DFT results

Formula; Symmetry; System; Theory; Remark; Result
trigonal RbLiZnF6; P312; -0.75% uniaxial strain along [0001]; BEEF-vdW; doubtful: the average over energy may be far from the value at the Fermi level itself, and can even change the other way; density of electronic states g(E) within roughly 0.2 eV on either side of the Fermi level 1.727 states/eV per atom
tetragonal MgSnSi2Sb4; I-4; -; TASK; -; density of electronic states g(E) within roughly 0.2 eV on either side of the Fermi level 0.148 states/eV per atom
tetragonal Co2IrSi3; P4/mmm; on the lattice of Ru2IrSi3; DFT-PBEsol; -; "density of electronic states g(E) within roughly 0.2 eV on either side of the Fermi level 0.817 states/eV per atom; electron spin polarization in an energy window around E_F -21.76 %; highest spin magnetic moment among all atomic sites 0.136 μB"
tetragonal CaAuCd3; I4mm; -; DFT-PBEsol; -; density of electronic states g(E) within roughly 0.2 eV on either side of the Fermi level 0.492 states/eV per atom